Formula	Symmetry	Case	Method	Remark	Electron effective mass [m_e]
Hf2PtNiSi2 (hafnium platinum nickel silicide)	R3m	-	LDA	doubtful	1.38
Cs2NH5	Cm	-	HLE17	doubtful	0.99
ordered Sn0.5Si0.5O2	Pmmm	-	GGA-PBEsol	-	0.26
Pb3SSeTe	C2/m	-	GGA-PBEsol	doubtful: the gap is so narrow that the bands may be inverted	0.12
ZnWN2 (zinc tungsten nitride)	P6_3/mmc	-	r²SCAN	-	0.46
Y2CBr2	R-3m	2D sheet, 2-layer slab	HSE06+D3	-	0.37
Al2SiO5	Cmcm	-	rev-vdW-DF2	-	0.41
PtTeCl2	P-1	2D sheet, 4-layer slab	rev-vdW-DF2	-	0.74
RbHgF2Br	P2_1/m	-	r2SCAN+D3(BJ)-ATM	-	0.60
SeO3 (selenium trioxide)	R-3c	-	mBJ	-	0.68
ordered Mg0.4Zn0.6S0.8Te0.2	R3m	-	N12	-	0.20
ordered Hf0.5Ti0.5Si0.5Ge0.5O4	Imm2	-	BEEF-vdW	-	0.89
SnSi6Ge5	P1	-	GGA-PBEsol	doubtful: the gap is so narrow that the bands may be inverted	0.11
MnC2O6	R-3	-	r²SCAN	doubtful	4.78
ordered MgS0.75Te0.125Se0.125	I-42m	-	AM05	-	0.27
NbV3O10 (niobium vanadium oxide)	Pm	-	LDA	doubtful	1.73
Li2CaBr4 (lithium calcium bromide)	C2/m	-	r²SCAN	-	0.39
CsLiTeBr4Cl2	C2	-	mBEEF	doubtful: the cell isn't fully relaxed	1.57
YSiTe3	P-31m	2D sheet, 2-layer slab	r2SCAN+D3(BJ)	-	0.35
CsCdAs (cesium cadmium arsenide)	P4/nmm	-	MS1	-	0.22
Ba3SrTaNbO9	P3m1	-	LDA	-	0.79
HgZn2S2Se	R3m	-	r²SCAN	-	0.10
Cs2HgClBr3	Immm	-	LDA	-	0.56
MgCdZnSe3	Imm2	-	SCAN+rVV10	-	0.14
ordered GaSe0.5S0.5	R3m	2D sheet, 1L nanosheet	rev-vdW-DF2	-	0.19
In3Al2PSb4	Cm	-	r²SCAN	-	0.07
Mo2Se3Te	C2/m	sheet, 1 layer	HISS+SOC	-	0.47
Sc2SiGeO7	P2_1	-	r²SCAN	-	2.72
TiP2O6F2	P-3m1	sheet, 2 layers	r²SCAN	-	1.04
Ca3PBr3	Pm-3m	-	GGA-PBEsol	-	0.39
SbSeCl	R-3m	2D sheet, 1L nanosheet	PBEsol+D3(BJ)	-	0.19
Ba2CaAlGaP4	Cm	-	PBEsol+D3	doubtful: the gap is so narrow that the bands may be inverted	0.28